Within HSE06 hybrid DFT, monoclinic CaS2 (calcium disulfide) in C2/c, monoclinic is found to have a computed energy band gap of 2.30 eV. hexagonal LaGdCo6B4 in P6/mmm, hexagonal was studied in r2SCAN meta-GGA (remark: doubtful), where its K_0 equals 205 GPa. orthorhombic WZrSi2 in Imm2, orthorhombic was studied in r2SCAN meta-GGA, where its mass density equals 8.306 g/cc, its average distance from each atom to its closest neighbor equals 2.578 Å, its lattice parameter along the a axis equals 3.286 Å, its unit-cell edge length b equals 7.782 Å, its unit-cell edge length c equals 5.180 Å and its average nearest-neighbor distance at the 12-coordinate Zr site equals 2.922 Å. tetragonal TaAsO5 in P4/n, tetragonal was studied in r2SCAN meta-GGA, where its volume per atom equals 12.4 Å³ per atom.